| crystal | symmetry | theory | remark | formation enthalpy [eV/atom] | experimental value |
|---|---|---|---|---|---|
| Ba₂BiO₆Ta | Pmm2, No. 25 | PBE | doubtful: it includes the strain energy of another functional's geometry | -2.45 | - |
| Pd6MoSi6 | P6/mmm | r²SCAN+rVV10 | - | -0.23 | - |
| HfO₈Ti₂Zr | Pm, No. 6 | PBEsol | - | -3.34 | - |
| γ′-NNi₄ | - | revPBE | - | 0.08 | - |
| Al₂NP | P3m1, No. 156 | PBEsol | - | -0.73 | - |
| InNa₃Se₂ | Pmmm, No. 47 | r2SCAN | doubtful: it includes the strain energy of another functional's geometry | -0.75 | - |
| AlB₅Sb₆ | Amm2, No. 38 | PBE+D3(BJ) | - | 0.92 | - |
| MoTe₄Ti | P2/m, No. 10 | SevenNet-0 (machine-learned potential) | doubtful: it includes the strain energy of another functional's geometry | -0.51 | - |
| CdSeTeZn | P3m1, No. 156 | PBEsol | - | -0.43 | - |
| GeO₄Zr | Cmmm, No. 65 | r2SCAN | - | -2.71 | - |
| AlGa₆N₇ | C2/m, No. 12 | SevenNet-l3i5 (machine-learned potential) | - | -0.17 | - |
| RuSi | P63/mmc | AM05 | - | -0.44 | RuSi (phase not stated): formation enthalpy = -84.5 kJ/mol (298 K) |